When BeCdSe2 [I-42d, no. 122] is calculated with PBEsol, the B0 is 64 GPa.
When CFN2Y [Cmcm, no. 63] is calculated with PET-OMAD-S (machine-learned potential), the B0 is 88 GPa.
When Cd2HgSe2Te [Cm, no. 8] is calculated with Stillinger-Weber (force field), the B0 is 49 GPa.
When Ga4H4S3Te [P1, no. 1] is calculated with PET-OMat-S+D3(BJ) (machine-learned potential), the B0 is 17 GPa.
When CsHSe [R3m] is calculated with PBEsol, the B0 is 10 GPa.
When BiKSTe [R3m, no. 160] is calculated with PBEsol, the B0 is 33 GPa.
We ran PET-OMAD-S (machine-learned potential) on Ge3PbSi3Sn [Pm, no. 6] and found that its B0 is 60 GPa.
When Al3CuIrW [P2/m, no. 10] is calculated with PBEsol, the B0 is 134 GPa.
We ran PET-OMat-S (machine-learned potential) on NbZn3Zr4 [P4/mmm, no. 123] and found that its B0 is 106 GPa.
When BaGaPd [P4/nmm, no. 129] is calculated with MACE-MPA-0 (machine-learned potential), the B0 is 18 GPa.
When MoNbTaW [F-43m, no. 216] is calculated with PET-OMat-S (machine-learned potential), the B0 is 225 GPa.
When half-Heusler PtScSn is calculated with PET-OMAD-S (machine-learned potential), the B0 is 111 GPa.
When GaIn4P4Sb [Imm2, no. 44] is calculated with PET-MAD-S 1.6 (machine-learned potential), the B0 is 62 GPa.
We ran PET-OMat-S (machine-learned potential) on AgInN2Ti4 [P-6m2, no. 187] and found that its B0 is 131 GPa.
When Al2GaN4Y [Pmm2, no. 25] is calculated with HSE06, the B0 is 172 GPa.
We ran PET-MAD-S 1.6 (machine-learned potential) on Ag2CuPd6Zn3 [P-1, no. 2] and found that its B0 is 131 GPa.
When Cu4MgSe3Te2 [P1, no. 1] is calculated with PET-OMat-S (machine-learned potential), the B0 is 56 GPa.
We ran PBEsol on RhPtAl2 [P4/mmm] and found that its B0 is 209 GPa.
We ran PET-OMAD-S (machine-learned potential) on O2Sc2Te [P-3m1, no. 164] and found that its B0 is 122 GPa.
When Al6AsSb5 [P3m1] is calculated with PET-OMAD-S (machine-learned potential), the B0 is 53 GPa.
When SrCoF6 [R-3m] is calculated with PET-OMat-S (machine-learned potential), the B0 is 50 GPa.
When BaFMgO4P [C2/c, no. 15] is calculated with PBEsol, the B0 is 88 GPa.
When Al3BaMg [I-4m2, no. 119] is calculated with optB88-vdW, the B0 is 44 GPa.
When HfMoRhZr [F-43m, no. 216] is calculated with PET-OMat-S (machine-learned potential), the B0 is 166 GPa.